Simulation summary

formula, symmetry, method, remark, net spin moment [μB/atom]
monoclinic C2H5N3S2, P21, r²SCAN+rVV10, -, 0.00
Zn2NiSeO6, R3, r²SCAN+U, -, 0.00
ZrIr, Cmcm, DFT-r2SCAN, -, 0.00
trigonal Mg3Au2In, P-3m1, DFT-r2SCAN, -, 0.00
rhombohedral Zr2B, R-3m, DFT-r2SCAN, -, 0.00
tetragonal ordered Mg0.2Zn0.8Se, I-4, DFT-r2SCAN, -, 0.00
cubic ordered AlSb0.25As0.75, P-43m, HSEsol, -, 0.00
rhombohedral HgIn4As4Se, R3m, HSE06+D3, -, 0.00
orthorhombic Sc4O, Cmce, r²SCAN+rVV10, the magnetic order is undecided, 0.50
orthorhombic Pr3Mg2Ga9, Immm, DFT-r2SCAN, 4f moments left out, 0.00
CaTi(BO3)2, R-3, DFT-HSE06, -, 0.00
cubic IrBi3, Im-3, DFT-r2SCAN, -, 0.00
hexagonal TmTaB4, P6/mmm, DFT-r2SCAN, 4f moments left out, 0.00
hexagonal YCo3Ga2, P6/mmm, DFT-r2SCAN, -, 0.00
langasite-type Ba3Fe3SbSi2O14, -, DFT-r2SCAN, the magnetic order is undecided, 0.22
orthorhombic Tb6Ni2Hg, Immm, DFT-r2SCAN, 4f moments left out, 0.00
chalcopyrite lithium gallium selenide, -, DFT-r2SCAN, -, 0.00
rhombohedral GdCuO2, R-3m, r²SCAN+U, -, 0.00
hexagonal YZnSn, P63/mmc, r²SCAN+rVV10, -, 0.00
cubic Ca6TiO8, Fm-3m, DFT-HSE06, -, 0.00
trigonal LiHfSe2, P-3m1, r²SCAN+rVV10, -, 0.00
rhombohedral Ba3ZnO4, R-3c, DFT-r2SCAN, -, 0.00
Y2CTe, R-3m, DFT-r2SCAN, -, 0.00
rhombohedral Zr3N2, R-3c, vdW-DF-cx, -, 0.00